MACE-MPA-0+D3(BJ) (machine-learned potential) predicts that a 2D sheet of InGaSeTe (parallel bilayer, Te-on-In stacking) has an interlayer binding energy of the bilayer of 0.291 J/m².
DFT-PBEsol gives Pd2SiGe [Pmc21] (1 + 1 superlattice) a DOS within ~0.4 eV of E_F of 0.278 states/eV per atom.